{"formula": "RhNbTa₂", "sg": "No. 123", "xc": "hybrid DFT (HSE06)", "density of states within about 0.2 eV of the Fermi level [states/eV per atom]": 0.517, "mean Fermi velocity [10⁵ m/s]": 4.848}
{"formula": "PbBrI", "sg": "No. 166", "case": "(0001)-plane biaxial strain: -2%", "xc": "rVV10", "remark": "without LO-TO splitting", "top optical phonon [cm-1]": 136}
{"formula": "Hf2CrMn2Fe", "sg": "C2/m", "xc": "EV93", "remark": "doubtful", "net moment [μB/atom]": 0.56}
{"formula": "Ti6InGaN2", "sg": "Fm-3m", "xc": "DFT (r2SCAN)", "theoretical band gap [eV]": 0.00}
{"formula": "PtW₃Hf₂", "sg": "No. 166", "xc": "DFT (r2SCAN)", "density of states within about 0.2 eV of the Fermi level [states/eV per atom]": 0.775}
{"formula": "CrB-type YSi", "xc": "MACE-MPA-0 (machine-learned potential)", "lowest optical phonon at the zone centre (negative if imaginary) [cm⁻¹]": 133.5}
{"formula": "Cr₂MnSe₄", "sg": "No. 2", "case": "(001)-plane biaxial strain: -2%", "xc": "DFT (r2SCAN)", "remark": "doubtful", "theoretical band gap [eV]": 0.74}
{"formula": "ordered CaS₀.₂₅Se₀.₇₅", "sg": "No. 65", "xc": "r2SCAN+D4", "mean electronic relative permittivity": 4.963, "long-wavelength refractive index (mean over directions)": 2.228}
{"formula": "SnSr₂O₃F₂", "sg": "No. 129", "xc": "HISS", "theoretical smallest direct gap [eV]": 5.171}
{"formula": "C15 Co₂La", "xc": "vdW-DF-C09", "lowest optical phonon at the zone centre (negative if imaginary) [cm⁻¹]": 123.7}
{"formula": "Sc3ZnAl2", "sg": "P4/mmm", "xc": "MACE-MPA-0 (machine-learned potential)", "shear modulus (Hill average) [GPa]": 46.68, "Young's modulus (Hill average) [GPa]": 115.8, "elastic constant C11 [GPa]": 104.2, "elastic constant C12 [GPa]": 55.72, "elastic constant C13 [GPa]": 62.05, "elastic constant C33 [GPa]": 101.6}
{"formula": "NiFeSe2", "sg": "P-4m2", "xc": "hybrid DFT (HSE06)", "remark": "not the ground state; doubtful: it includes the strain energy of another functional's geometry", "energy of formation [eV/atom]": -0.33}
{"formula": "Ta₂B", "sg": "No. 160", "case": "lattice fixed to that of Zr₂B", "xc": "hybrid DFT (HSE06)", "density of states within about 0.2 eV of the Fermi level [states/eV per atom]": 0.633}
{"formula": "Al₅Mn", "sg": "No. 189", "case": "(0001)-plane biaxial strain: +0.5%", "xc": "DFT (r2SCAN)", "lattice constant a [Å]": 4.681, "lattice constant c [Å]": 4.475, "density [g/cm³]": 3.713, "mean distance to the nearest neighbour [Å]": 2.626, "shortest distance from Mn to its first shell of neighbours [Å]": 2.681, "longest distance from Mn to its first shell of neighbours [Å]": 2.702}
{"formula": "Ba₂PCl", "sg": "No. 166", "xc": "GLLB-SC", "mean electron mass [m_e]": 0.51}
{"formula": "ordered ZnS₀.₈Te₀.₂", "sg": "No. 119", "xc": "PET-OMAD-S (machine-learned potential)", "elastic constant C44 [GPa]": 41.28, "Poisson's ratio (Hill average)": 0.307, "longitudinal speed of sound in a polycrystal [km/s]": 4.875, "transverse speed of sound in a polycrystal [km/s]": 2.574, "elastic Debye temperature [K]": 311.4}
{"formula": "Co₄MoTi₅", "sg": "No. 123", "case": "(110)-plane biaxial strain: -1.5%", "xc": "DFT-PBEsol", "density of states within about 0.2 eV of the Fermi level [states/eV per atom]": 0.962, "energy relative to the unstrained cell [meV/atom]": 4.838, "mean in-plane stress, positive in tension [GPa]": -4.350}
{"formula": "TiAl₂MgO₆", "sg": "No. 146", "xc": "hybrid DFT (HSE06)", "remark": "without LO-TO splitting", "top optical phonon [cm-1]": 735}
{"formula": "ZnPdRhMg", "sg": "No. 216", "xc": "OFR2", "density of states within about 0.2 eV of the Fermi level [states/eV per atom]": 0.308, "mean Fermi velocity [10⁵ m/s]": 6.625}
{"formula": "ZnCd4SSe4", "sg": "Imm2", "case": "+4.5% shear strain between [100] and [010]", "xc": "DFT (r2SCAN)", "energy relative to the unstrained cell [meV/atom]": 1.765, "shear stress [GPa]": 0.470}
{"formula": "V₂S₅", "sg": "No. 15", "xc": "PET-OMat-S (machine-learned potential)", "remark": "without LO-TO splitting", "top optical phonon [cm-1]": 329}
{"formula": "ordered Sn₀.₇₅Ge₀.₂₅O₂", "sg": "No. 115", "case": "(110)-plane biaxial strain: -2%", "xc": "N12", "mean electronic relative permittivity": 3.914, "long-wavelength refractive index (mean over directions)": 1.978}
{"formula": "AgZnTi₄Zr₆", "sg": "No. 139", "xc": "r2SCAN+rVV10", "volume [Å³/atom]": 19.8}
{"formula": "Sn₂CdPb₃Te₆", "sg": "No. 38", "xc": "vdW-DF3-opt1", "volume [Å³/atom]": 31.9}
{"formula": "Cd₄S₂SeTe", "sg": "No. 12", "xc": "hybrid DFT (HSE06)", "volume [Å³/atom]": 22.9}
{"formula": "Cu₂Ti", "sg": "No. 191", "xc": "DFT (r2SCAN)", "volume [Å³/atom]": 13.0}
{"formula": "MgPdAgIn", "sg": "F-43m", "xc": "DFT-PBEsol", "elastic constant C44 [GPa]": 62.89, "Drude plasma energy (mean over directions) [eV]": 8.033, "resistivity times mean free path, ρλ (mean over directions) [10⁻¹⁶ Ω m²]": 9.180, "Poisson's ratio (Hill average)": 0.361}
{"formula": "Y2IrNi3", "sg": "R-3m", "xc": "DFT-PBEsol", "elastic constant C33 [GPa]": 250.5, "elastic constant C44 [GPa]": 59.14, "resistivity times mean free path, ρλ (mean over directions) [10⁻¹⁶ Ω m²]": 10.13, "resistivity times mean free path, ρλ (in the basal plane) [10⁻¹⁶ Ω m²]": 10.22, "resistivity times mean free path, ρλ (along c) [10⁻¹⁶ Ω m²]": 9.973, "Poisson's ratio (Hill average)": 0.333}
{"formula": "HfIrAg2", "sg": "P4/mmm", "xc": "DFT-PBEsol", "energy of formation [eV/atom]": -0.18}
{"formula": "Al₂In₅As₇", "sg": "No. 160", "xc": "DFT (r2SCAN)", "energy of formation [eV/atom]": -0.44}
{"formula": "Ga₂AgHf", "sg": "No. 123", "xc": "PET-OMAD-S (machine-learned potential)", "volume [Å³/atom]": 16.9}
{"formula": "Rh₂Ni₃La", "sg": "No. 65", "xc": "SG4", "volume [Å³/atom]": 15.0}